Computed values

HSE06 hybrid DFT gives 2H-tungsten ditelluride a theoretical largest energy gap near the Fermi level of 1.243 eV and a theoretical highest occupied to lowest unoccupied eigenvalue gap of 1.243 eV. Measurements on WTe2 (1T', 6-layer polytype) find a band gap of 0.06 eV (quantum spin Hall monolayer on bilayer graphene/6H-SiC, ARPES).